MgMoF5 (C2/c, monoclinic), neutral magnesium on the molybdenum site, 28-atom cell
functional: HSE06 hybrid DFT
remark: not the ground state
computed highest occupied to lowest unoccupied eigenvalue gap: 0.088 eV
net spin magnetisation per cell: 8 Bohr magnetons
maximum site-projected spin moment: 1.964 Bohr magnetons

CaLa2RuO6 (P21/c), neutral La interstitial, 40-atom cell
functional: HSE12s
computed highest occupied to lowest unoccupied eigenvalue gap: 2.260 eV
net spin magnetisation per cell: 5 Bohr magnetons
maximum site-projected spin moment: 1.374 Bohr magnetons